Simulation summary

Q: What does r²SCAN+D3(BJ) give for Ta2PdS4Se2 (C2/m, No. 12)?
A: The near-Fermi-level density of states (DOS, window half-width ≈ 0.4 eV) is 0.144 states/eV per atom.

Q: What does r²SCAN+D4 give for zircon-type lutetium phosphate (I41/amd, No. 141) (uniaxially strained by +3% along [001])?
A: The energy difference ΔE with respect to the unstrained lattice is 9.678 meV/atom and the uniaxial normal stress (compression negative) is 8.808 GPa.

Q: What does DFT (r2SCAN) give for CaInVF6 (P312)?
A: The maximum atom-resolved spin moment is 1.649 Bohr magnetons.

Task: estimate the HSE12s result for WRuIr2 (I-4m2) (remark: without LO-TO splitting).
Answer: highest-frequency Γ mode without LO–TO splitting 190 cm⁻¹

Q: What does optPBE-vdW give for V5Ir (Cmmm)?
A: The formation energy from the elements is -0.36 eV per atom.

Q: What does r²SCAN+D3(BJ)-ATM give for WRu3O8 (Immm, No. 71)?
A: The formation energy from the elements is -1.48 eV per atom.

Task: estimate the DFT (r2SCAN) result for Bi2Te2Se (P21/m, No. 11).
Answer: atomic volume 34.1 Å³/atom

Q: What does PET-OMat-S (machine-learned potential) give for Cd2Si2AsN3 (C2) (remark: doubtful: it relaxed to a cell whose proportions differ from the given one's by over 8%)?
A: The bulk modulus B is 71 GPa.

Task: estimate the HSE06+D3(BJ) result for BiAsSe3 (R3m, No. 160) (P = 3 GPa).
Answer: atomic volume 23.0 Å³/atom

Task: estimate the DFT (LDA) result for SnBa4P (P4/mmm, No. 123).
Answer: atomic volume 39.8 Å³/atom

Task: estimate the MACE-MPA-0 (machine-learned potential) result for NiIr2Sc3 (Cmmm, No. 65) (remark: without LO-TO splitting).
Answer: highest-frequency Γ mode without LO–TO splitting 255 cm⁻¹

Q: What does hybrid DFT (HSE06) give for La2NiGa (Amm2)?
A: The near-Fermi-level density of states (DOS, window half-width ≈ 0.2 eV) is 0.739 states/eV per atom and the avg. Fermi velocity vF is 3.824 10⁵ m/s.

Q: What does SevenNet-l3i5 (machine-learned potential) give for TaLu3O7 (C2221, No. 20)?
A: The formation energy from the elements is -3.46 eV per atom.

Q: What does r²SCAN+D3(BJ)-ATM give for Al6PAs5 (C222)?
A: The harmonic average of the effective mass of holes over crystal directions is 0.285 m_e.

Q: What does DFT (r2SCAN) give for bismuth dioxide (C2/c, No. 15) (uniaxially strained by -1.6% along [100])?
A: The lowest zone-center optical phonon frequency (negative if imaginary) is 57.43 cm⁻¹.

Task: estimate the MACE-MPA-0 (machine-learned potential) result for GaB2As3 (P3m1, No. 156).
Answer: atomic volume 16.7 Å³/atom

Q: What does DFT-PBEsol give for Zn3SeTe2 (Imm2) (remark: without LO-TO splitting)?
A: The highest-frequency Γ mode without LO–TO splitting is 214 cm⁻¹.

Q: What does AM05 give for rutile tin dioxide (uniaxially strained by +0.8% along [110])?
A: The energy difference ΔE with respect to the unstrained lattice is 0.664 meV/atom and the uniaxial normal stress (compression negative) is 2.522 GPa.

Q: What does DFT (r2SCAN) give for Ag3Zn2 (C2/m)?
A: The calculated bandgap energy is 0.00 eV.

Q: What does mBEEF give for Ag3ScLa2 (P4/mmm, No. 123)?
A: The near-Fermi-level density of states (DOS, window half-width ≈ 0.2 eV) is 0.785 states/eV per atom.

Task: estimate the OFR2 result for Mg3SrGe2 (Pn-3m, No. 224).
Answer: formation energy from the elements -0.22 eV per atom

Q: What does PET-OMat-S (machine-learned potential) give for InRu3Mg2 (Cmmm, No. 65)?
A: The lowest zone-center optical phonon frequency (negative if imaginary) is -114.2 cm⁻¹.

Q: What does DFT-PBEsol give for RbTaF6 (Fm-3m) (+2% uniaxial strain along [111]) (remark: doubtful: two programs disagree under PBEsol)?
A: The lowest zone-center optical phonon frequency (negative if imaginary) is 19.84 cm⁻¹.

Task: estimate the PET-MAD-S 1.6 (machine-learned potential) result for InZnF5 (C2/c, No. 15).
Answer: formation energy from the elements -2.70 eV per atom